| crystal | symmetry | system | theory | remark | result |
|---|---|---|---|---|---|
| Zr2Ti2Cr3N7 | R3m | S substituting for N (site 4 of 7), 4.76% S | DFT-r2SCAN | - | density of states within about 0.4 eV of the Fermi level 0.281 states/eV per atom; spin polarisation near the Fermi level -9.34 %; net spin moment of the cell 22.18 μB; largest spin moment on one atom 2.536 μB |
| Pd$_5$YMg$_2$ | I4/mmm | N$_{i}^{×}$ center, 32-atom cell | DFT-HSE06 | - | density of states within about 0.4 eV of the Fermi level 0.237 states/eV per atom |
| Zr2RuPt3Si4 | P-4m2 | - | DFT-r2SCAN | - | density of states within about 0.4 eV of the Fermi level 0.320 states/eV per atom |
| ZrHf$_3$Mg$_3$ | P6$_3$/m | - | DFT-HSE06 | - | density of states within about 0.4 eV of the Fermi level 0.662 states/eV per atom |
| Al$_3$GaZn$_4$Y$_2$ | P$\bar{4}$m2 | Sn$_{Ga}$ center, 1 in 4 | r²SCAN+SOC | - | density of states within about 0.4 eV of the Fermi level 0.215 states/eV per atom |
| Al$_4$Ni$_2$HfY | Amm2 | Al$_{Ni}^{×}$ center (next to 6 Al and 3 Hf), 32-atom cell | r²SCAN+rVV10 | - | density of states within about 0.4 eV of the Fermi level 0.343 states/eV per atom |
| paramontroseite vanadium dioxide | Pnma | - | HISS | - | density of states within about 0.4 eV of the Fermi level 0.000 states/eV per atom; largest spin moment on one atom 0.874 μB |
| AlRu$_6$Ti$_5$ | Immm | - | MS-PBEl | - | density of states within about 0.4 eV of the Fermi level 0.305 states/eV per atom |
| MnPd2Ga | P4/mmm | neutral Ga vacancy, 32-atom cell | DFT-r2SCAN | - | density of states within about 0.4 eV of the Fermi level 0.343 states/eV per atom; spin polarisation near the Fermi level -33.50 %; net spin moment of the cell 36.26 μB; largest spin moment on one atom 4.156 μB |
| Ni$_2$WTiHf$_2$Si$_6$ | Cm | - | OFR2 | - | density of states within about 0.4 eV of the Fermi level 0.557 states/eV per atom |
| Mn$_3$RuS$_6$ | R$\bar{3}$ | Zn$_{Mn}$ center (site 1 of 2), 1 in 9 | DFT-PBEsol | not the ground state | density of states within about 0.4 eV of the Fermi level 0.558 states/eV per atom; spin polarisation near the Fermi level -16.52 %; net spin moment of the cell 19.94 μB; largest spin moment on one atom 2.513 μB |
| La2AgAuSi2 | C2/m | - | MS1 | - | density of states within about 0.4 eV of the Fermi level 0.479 states/eV per atom |
| RhNb | P4/mmm | Na$_{Nb}$ center, 1 in 16 | r²SCAN+rVV10 | - | density of states within about 0.4 eV of the Fermi level 0.826 states/eV per atom |
| Ga$_3$ZnY$_2$ | P3m1 | - | r²SCAN+D3(BJ) | - | density of states within about 0.4 eV of the Fermi level 0.426 states/eV per atom |
| Pd$_2$Ti$_3$Hf | P4mm | V$_{Pd}^{×}$ center (8-fold site), 24-atom cell | DFT-HSE06 | - | density of states within about 0.4 eV of the Fermi level 0.632 states/eV per atom |
| BaFe2Al9 | P6/mmm | Mn substituting for Fe, 1 in 4 | DFT-PBEsol | - | density of states within about 0.4 eV of the Fermi level 0.590 states/eV per atom; spin polarisation near the Fermi level -13.81 %; net spin moment of the cell 1.815 μB; largest spin moment on one atom 1.077 μB |